Calculated properties

non-crystalline Mo59Nb25Ti16
functional: r2SCAN meta-GGA
remark: a learned potential made the glass; some cells are partly ordered
harmonic specific heat at 100 K: 0.182 kJ/(kg K)
harmonic specific heat at 150 K: 0.229 kJ/(kg K)
harmonic specific heat at 200 K: 0.251 kJ/(kg K)
harmonic specific heat at 250 K: 0.263 kJ/(kg K)
harmonic specific heat at 300 K: 0.269 kJ/(kg K)
harmonic specific heat at 400 K: 0.276 kJ/(kg K)

SiO2–Al2O3–ZrO2–B2O3 glass (50.9 mol% SiO2, 13.9 mol% Al2O3, 27.9 mol% ZrO2, 7.3 mol% B2O3)
functional: r2SCAN+rVV10
remark: a learned potential made the glass
harmonic specific heat at 500 K: 0.820 kJ/(kg K)
harmonic specific heat at 600 K: 0.867 kJ/(kg K)

SnO2–ZnO–WO3 glass (52 mol% SnO2, 32 mol% ZnO, 16 mol% WO3)
functional: r2SCAN+rVV10
remark: a learned potential made the glass
harmonic specific heat at 500 K: 0.445 kJ/(kg K)
harmonic specific heat at 600 K: 0.460 kJ/(kg K)

amorphous Hf89Zr11 oxide
functional: r2SCAN+rVV10
remark: a learned potential made the glass
harmonic specific heat at 100 K: 0.118 kJ/(kg K)
harmonic specific heat at 150 K: 0.177 kJ/(kg K)
harmonic specific heat at 200 K: 0.223 kJ/(kg K)
harmonic specific heat at 250 K: 0.257 kJ/(kg K)
harmonic specific heat at 300 K: 0.282 kJ/(kg K)
harmonic specific heat at 400 K: 0.315 kJ/(kg K)

amorphous Si43Se57
functional: r2SCAN+rVV10
remark: a learned potential made the glass
harmonic specific heat at 100 K: 0.230 kJ/(kg K)
harmonic specific heat at 150 K: 0.294 kJ/(kg K)
harmonic specific heat at 200 K: 0.337 kJ/(kg K)
harmonic specific heat at 250 K: 0.365 kJ/(kg K)
harmonic specific heat at 300 K: 0.383 kJ/(kg K)
harmonic specific heat at 400 K: 0.404 kJ/(kg K)

Si0.61Y0.39O1.08N0.48 glass
functional: r2SCAN+rVV10
remark: a learned potential made the glass
harmonic specific heat at 500 K: 0.695 kJ/(kg K)
harmonic specific heat at 600 K: 0.733 kJ/(kg K)

Al2O3–SiO2–La2O3 glass (54.6 mol% Al2O3, 31.9 mol% SiO2, 13.4 mol% La2O3)
functional: r2SCAN+rVV10
remark: a learned potential made the glass
harmonic specific heat at 100 K: 0.210 kJ/(kg K)
harmonic specific heat at 150 K: 0.337 kJ/(kg K)
harmonic specific heat at 200 K: 0.446 kJ/(kg K)
harmonic specific heat at 250 K: 0.534 kJ/(kg K)
harmonic specific heat at 300 K: 0.605 kJ/(kg K)
harmonic specific heat at 400 K: 0.703 kJ/(kg K)

SiO2-ZnO glass (molar ratio 83:17)
functional: r2SCAN+rVV10
remark: a learned potential made the glass; the cells have voids
harmonic specific heat at 500 K: 0.880 kJ/(kg K)
harmonic specific heat at 600 K: 0.935 kJ/(kg K)

TiO2-Al2O3 glass (molar ratio 95.3:4.7)
functional: r2SCAN+rVV10
remark: a learned potential made the glass
harmonic specific heat at 100 K: 0.233 kJ/(kg K)
harmonic specific heat at 150 K: 0.390 kJ/(kg K)
harmonic specific heat at 200 K: 0.517 kJ/(kg K)
harmonic specific heat at 250 K: 0.614 kJ/(kg K)
harmonic specific heat at 300 K: 0.686 kJ/(kg K)
harmonic specific heat at 400 K: 0.779 kJ/(kg K)

non-crystalline Mo20W80
functional: r2SCAN meta-GGA
remark: a learned potential made the glass; some cells are partly ordered
harmonic specific heat at 100 K: 0.105 kJ/(kg K)
harmonic specific heat at 150 K: 0.126 kJ/(kg K)
harmonic specific heat at 200 K: 0.136 kJ/(kg K)
harmonic specific heat at 250 K: 0.141 kJ/(kg K)
harmonic specific heat at 300 K: 0.143 kJ/(kg K)
harmonic specific heat at 400 K: 0.146 kJ/(kg K)

Hf0.67Zr0.33O1.61N0.26 glass
functional: r2SCAN+rVV10
remark: a learned potential made the glass
harmonic specific heat at 100 K: 0.125 kJ/(kg K)
harmonic specific heat at 150 K: 0.189 kJ/(kg K)
harmonic specific heat at 200 K: 0.239 kJ/(kg K)
harmonic specific heat at 250 K: 0.276 kJ/(kg K)
harmonic specific heat at 300 K: 0.303 kJ/(kg K)
harmonic specific heat at 400 K: 0.338 kJ/(kg K)

amorphous Si79Al21 oxide
functional: r2SCAN+rVV10
remark: a learned potential made the glass
harmonic specific heat at 500 K: 0.978 kJ/(kg K)
harmonic specific heat at 600 K: 1.04 kJ/(kg K)

Si0.81La0.19O1.48N0.28 glass
functional: r2SCAN+rVV10
remark: a learned potential made the glass
harmonic specific heat at 100 K: 0.211 kJ/(kg K)
harmonic specific heat at 150 K: 0.322 kJ/(kg K)
harmonic specific heat at 200 K: 0.415 kJ/(kg K)
harmonic specific heat at 250 K: 0.493 kJ/(kg K)
harmonic specific heat at 300 K: 0.557 kJ/(kg K)
harmonic specific heat at 400 K: 0.654 kJ/(kg K)

amorphous Si92Ge8 oxide
functional: r2SCAN+rVV10
remark: a learned potential made the glass; the cells have voids
harmonic specific heat at 500 K: 0.922 kJ/(kg K)
harmonic specific heat at 600 K: 0.984 kJ/(kg K)

non-crystalline Mo68Ni18P14
functional: r2SCAN meta-GGA
remark: a learned potential made the glass
harmonic specific heat at 100 K: 0.177 kJ/(kg K)
harmonic specific heat at 150 K: 0.232 kJ/(kg K)
harmonic specific heat at 200 K: 0.261 kJ/(kg K)
harmonic specific heat at 250 K: 0.277 kJ/(kg K)
harmonic specific heat at 300 K: 0.286 kJ/(kg K)
harmonic specific heat at 400 K: 0.297 kJ/(kg K)

C41H17Si42 glass (1.916 g/cc)
functional: r2SCAN+rVV10
remark: a learned potential made the glass
harmonic specific heat at 500 K: 1.11 kJ/(kg K)
harmonic specific heat at 600 K: 1.19 kJ/(kg K)

ZrO2–Ta2O5–Al2O3 glass (67.5 mol% ZrO2, 22.5 mol% Ta2O5, 9.9 mol% Al2O3)
functional: r2SCAN+rVV10
remark: a learned potential made the glass
harmonic specific heat at 100 K: 0.153 kJ/(kg K)
harmonic specific heat at 150 K: 0.236 kJ/(kg K)
harmonic specific heat at 200 K: 0.302 kJ/(kg K)
harmonic specific heat at 250 K: 0.353 kJ/(kg K)
harmonic specific heat at 300 K: 0.390 kJ/(kg K)
harmonic specific heat at 400 K: 0.439 kJ/(kg K)

SiO2–B2O3–Al2O3 glass (78.8 mol% SiO2, 16.4 mol% B2O3, 4.8 mol% Al2O3)
functional: r2SCAN+rVV10
remark: a learned potential made the glass; the cells have voids
harmonic specific heat at 100 K: 0.281 kJ/(kg K)
harmonic specific heat at 150 K: 0.432 kJ/(kg K)
harmonic specific heat at 200 K: 0.562 kJ/(kg K)
harmonic specific heat at 250 K: 0.673 kJ/(kg K)
harmonic specific heat at 300 K: 0.769 kJ/(kg K)
harmonic specific heat at 400 K: 0.918 kJ/(kg K)

SiO2-BaO glass (molar ratio 90:10)
functional: r2SCAN+rVV10
remark: a learned potential made the glass
harmonic specific heat at 500 K: 0.823 kJ/(kg K)
harmonic specific heat at 600 K: 0.875 kJ/(kg K)

amorphous Ta63Ti37 oxide
functional: r2SCAN+rVV10
remark: a learned potential made the glass
harmonic specific heat at 500 K: 0.430 kJ/(kg K)
harmonic specific heat at 600 K: 0.446 kJ/(kg K)

amorphous Co84Zr16
functional: r2SCAN meta-GGA
remark: a learned potential made the glass; some cells are partly ordered
harmonic specific heat at 500 K: 0.379 kJ/(kg K)
harmonic specific heat at 600 K: 0.382 kJ/(kg K)

HfO2-BaO glass (molar ratio 81:19)
functional: r2SCAN+rVV10
remark: a learned potential made the glass
harmonic specific heat at 500 K: 0.317 kJ/(kg K)
harmonic specific heat at 600 K: 0.327 kJ/(kg K)

HfO2–SrO glass (67 mol% HfO2, 33 mol% SrO)
functional: r2SCAN+rVV10
remark: a learned potential made the glass
harmonic specific heat at 500 K: 0.345 kJ/(kg K)
harmonic specific heat at 600 K: 0.355 kJ/(kg K)

Ta2O5–BaO–TiO2–GeO2 glass (35.1 mol% Ta2O5, 25.7 mol% BaO, 23 mol% TiO2, 16.2 mol% GeO2)
functional: r2SCAN+rVV10
remark: a learned potential made the glass
harmonic specific heat at 500 K: 0.398 kJ/(kg K)
harmonic specific heat at 600 K: 0.412 kJ/(kg K)